Simulation summary

We ran hybrid DFT (HSE06) on interstitial Ta in ZrSiO4 (space group I41/amd) (remark: a lower state may be missing; spin-orbit coupling matters here, and is left out; less sure for a partly filled d or f shell; the host's gap may be too narrow; this method missed its lab check) and found that its transition level above valence band (+3/+2) is 3.70 eV, its transition level below conduction band (+3/+2) is 2.75 eV, its transition level above valence band (+2/+1) is 4.53 eV, its transition level below conduction band (+2/+1) is 1.92 eV, its transition level above valence band (+1/0) is 5.14 eV and its transition level below conduction band (+1/0) is 1.32 eV.
We ran DFT (r2SCAN) on a Nb_{In} center in ZB InP (net spin 1 μB at charge +1 and 2 μB at charge 0) (remark: this method missed its lab check) and found that its transition level above valence band (+1/0) is 0.46 eV and its transition level below conduction band (+1/0) is 0.57 eV.
When a C_{i} center in ordered In0.5Al0.5P (space group #115) is calculated with hybrid DFT (HSE06) (remark: a lower state may be missing; this method missed its lab check), the transition level above valence band (+1/0) is 1.16 eV, the transition level below conduction band (+1/0) is 1.11 eV, the transition level above valence band (0/-1) is 1.40 eV and the transition level below conduction band (0/-1) is 0.86 eV.
We ran DD-RSH-CAM on a Ta_{Mg} center in ordered Mg0.75Cd0.25Te (space group #215) (an ordered alloy) (remark: spin-orbit coupling matters here, and is left out; less sure for a partly filled d or f shell) and found that its transition level above valence band (+3/+2) is 0.33 eV, its transition level below conduction band (+3/+2) is 3.02 eV, its transition level above valence band (+2/+1) is 0.81 eV, its transition level below conduction band (+2/+1) is 2.55 eV, its transition level above valence band (+1/0) is 2.44 eV and its transition level below conduction band (+1/0) is 0.91 eV.
We ran HISS on a Ge_{Ga}-V_{N} pair in hexagonal GaN (net spin 0 μB at charge +2 and 1 μB at charge +1, in a metastable form at charge +1) (remark: the pair isn't bound at some charges; this method missed its lab check) and found that its transition level above valence band (+2/+1) is 2.74 eV and its transition level below conduction band (+2/+1) is 1.31 eV.
When a B_{Se} center in rhombohedral Bi2Se3 (on the 3a site with 6 Bi neighbours at a mean 3.07 Å) is calculated with hybrid DFT (HSE06) (remark: spin-orbit coupling matters here, and is left out; an unsure finite-size correction; this method missed its lab check), the transition level above valence band (+5/+3) is 0.55 eV and the transition level below conduction band (+5/+3) is 0.29 eV.
We ran hybrid DFT (HSE06) on a Ti_{W} center in tungstenite (S2W) (space group #194) (net spin 0 μB at charge 0 and 1 μB at charge -1) and found that its transition level above valence band (0/-1) is 0.14 eV and its transition level below conduction band (0/-1) is 1.38 eV.
When a Na_{Al} center in ordered Ga0.875Al0.125As (space group #216) (an ordered alloy) is calculated with DD-RSH-CAM (remark: spin-orbit coupling matters here, and is left out; may be too deep; a charge may not be stable; a less sure level), the transition level above valence band (0/-1) is 0.46 eV and the transition level below conduction band (0/-1) is 1.25 eV.
When Mn on Al's site in zinc-blende AlP (space group F-43m) is calculated with hybrid DFT (HSE06) (remark: less sure for a partly filled d or f shell; this method missed its lab check), the transition level above valence band (+1/0) is 0.16 eV, the transition level below conduction band (+1/0) is 2.12 eV, the transition level above valence band (0/-1) is 0.67 eV and the transition level below conduction band (0/-1) is 1.61 eV.
When a Ga_{Zn} center in zinc-blende SZn (space group #216) is calculated with DD-RSH-CAM (remark: this method missed its lab check), the transition level above valence band (+1/-1) is 3.77 eV and the transition level below conduction band (+1/-1) is 0.32 eV.
We ran hybrid DFT (HSE06) on Al on Si's site next to interstitial O in diamond cubic Si (space group Fd-3m) (net spin 0 μB at charge +1 and 1 μB at charge 0) (remark: one charge is never the lowest (negative U)) and found that its transition level above valence band (+1/0) is 0.30 eV and its transition level below conduction band (+1/0) is 0.84 eV.
When an Ti atom inserted into amorphous HfSiO4 (mean over cells' lowest sites) is calculated with DFT (r2SCAN) (remark: not checked against measurements; a learned potential made the glass), the transition level above valence band (+4/+3) is 1.87 eV, the transition level above valence band (+3/+2) is 2.58 eV and the transition level above valence band (+2/0) is 3.56 eV.
When a Nb_{Hf} center in monoclinic HfO2 (in its lowest form at each charge) is calculated with hybrid DFT (HSE06) (remark: not checked against measurements), the transition level above valence band (+1/0) is 3.75 eV, the pressure coefficient of the transition level's height above the valence band (+1/0) is 14 meV/GPa and the pressure coefficient of the transition level's depth below the conduction band (+1/0) is -14 meV/GPa.
When Al-site vanadium in 2H-AlN (in its lowest form at each charge) is calculated with DFT (r2SCAN) (remark: not checked against measurements), the transition level above valence band (+2/+1) is 1.15 eV, the pressure coefficient of the transition level's height above the valence band (+2/+1) is 1 meV/GPa and the pressure coefficient of the transition level's depth below the conduction band (+2/+1) is 41 meV/GPa.
We ran DD-RSH-CAM on an Ag_{i} center in ordered Mg0.5Zn0.5Se (space group #115) (an ordered alloy) (remark: a lower state may be missing; less sure for a partly filled d or f shell; this method missed its lab check) and found that its transition level above valence band (+1/-1) is 3.53 eV and its transition level below conduction band (+1/-1) is 0.23 eV.
When an O_{i} center in ordered ZnSe0.25S0.75 (space group #215) (an ordered alloy) is calculated with G₀W₀@r2SCAN + r2SCAN relaxation energies (remark: a lower state may be missing; the host's gap may be too narrow; not converged with the cell's size; not checked against measurements), the transition level above valence band (+1/0) is 0.41 eV and the transition level above valence band (0/-2) is 2.03 eV.